When TcO₃ (technetium trioxide) (Pm3̄m) is calculated with PET-MAD-S 1.6 (machine-learned potential), the Voigt–Reuss–Hill shear modulus is 127.3 GPa, the Young's modulus E in the Hill approximation is 321.8 GPa, the elastic stiffness constant C11 is 569.0 GPa, the elastic stiffness constant C12 is 56.61 GPa, the elastic stiffness constant C44 is 76.40 GPa and the Hill-averaged Poisson ratio is 0.264.
We ran GLLB-SC on GeSiO4 (P21) (+1.5% uniaxial strain along [100], other dimensions held) and found that its calculated energy band gap is 7.96 eV.
When CuV₂S₄ (Fd3̄m) (-1% biaxial strain in the (110) plane) is calculated with PBEsol (remark: doubtful: the average over energy may be far from the value at the Fermi level itself, and can even change the other way), the electronic density of states near the Fermi level (within about 0.4 eV) is 0.823 states/eV per atom.
We ran RPBE on L12 TiZn₃ and found that its K0 is 91 GPa.